Q: What does HISS give for the (110) surface of BaScAuS3 [Cmcm] (11.3 Å film)?
A: The electron affinity is 3.1 eV.

Task: estimate the r²SCAN result for a neutral bismuth-on-copper antisite in Y2CuGeBi [P63/mmc, hexagonal] (30-site supercell).
Answer: density of states within about 0.4 eV of the Fermi level 0.275 states/eV per atom

Q: What does PET-OMAD-S (machine-learned potential) give for a neutral vacant zirconium site (site 3 of 5) in ordered Zr3In0.25Al0.75 [P4/mmm, tetragonal] (32-atom cell, chemical potentials of the pure elements)?
A: The formation energy is 2.1 eV.

Q: What does HSE give for a (100)-oriented surface of TiNi5Cu2 [I4/mmm, tetragonal] (3.6 Å thin film)?
A: The work function is 4.6 eV.

Q: What does r²SCAN give for As substituting for Se in CdHg2S2Se [Cmc21] (1 in 6)?
A: The lattice constant a is 12.71 Å, the lattice constant b is 7.317 Å, the lattice constant c is 6.939 Å, the mean distance from the doped site to its 4 nearest neighbours is 2.570 Å and the change in volume per atom is -0.201 %.

Task: estimate the r²SCAN result for a (001)-oriented surface of IrIn2O6 [P42/mnm, tetragonal] (4.9 Å thin film).
Answer: mean distance to the nearest neighbour 1.963 Å, distance between the film's outermost nuclei 2.964 Å and shortest distance between two atoms 1.902 Å

Task: estimate the BEEF-vdW result for EuBi2O4Br [P4/mmm, tetragonal].
Answer: density of states within about 0.4 eV of the Fermi level 0.492 states/eV per atom, spin polarisation near the Fermi level 98.08 % and largest spin moment on one atom 6.024 μB

Q: What does HSE give for a cadmium-for-indium substitution in BaInO3 [Pm-3m, cubic] (1 out of 7)?
A: The density of states within about 0.4 eV of the Fermi level is 0.518 states/eV per atom.

Task: estimate the r²SCAN result for PbCd2Se3 [C2/c, monoclinic] (remark: doubtful: the gap is so narrow that the bands may be inverted).
Answer: hole mass (harmonic mean over directions) 0.276 m_e

Task: estimate the SOGGA11 result for a lead-for-indium substitution (next to 3 As and 1 Sb) in In4Ga4As5Sb3 [Amm2, orthorhombic] (doped with 25% lead).
Answer: computed gap between filled and empty levels 0.000 eV

Task: estimate the r²SCAN result for Ta8NiB6 [Amm2, orthorhombic] (pair in the close arrangement).
Answer: lattice constant a 9.783 Å, lattice constant b 8.613 Å, lattice constant c 8.739 Å and shortest distance between the two Ni atoms 2.705 Å

Task: estimate the GGA-PBEsol result for Ti6O [Cmmm, orthorhombic].
Answer: computed band gap 0.0 eV